Computed values

antiferrodistortive strontium titanate, vanadium on the Ti site, charge 0, spin 1/2, about C1 symmetry, nucleus: O with 2 Ti at 1.90 to 2.00 Å and 2 Sr at 2.69 to 2.72 Å, 4.29 Å from the atom with the most spin, mean of 2 alike
functional: hybrid DFT (HSE06)
remark: some of the distortion may be the host's own
isotropic ¹⁷O HFCC: -0.29 MHz
A_dip(¹⁷O) (A∥ = A_iso + 2A_dip): -0.51 MHz
¹⁷O quadrupolar coupling constant C_Q: -1.17 MHz
η_Q: 0.16
integrated spin magnetization in the atom's Voronoi volume: 0.003 electrons
atomic p spin population ρ_p (PAW sphere): 0.002 electrons